SnGe2C3Si2 (#1)
functional: RPA@r2SCAN
energy relative to the composition-weighted average of SnGe5Si2 and SnC5Si2 in their I-4 forms: 38.86 meV/atom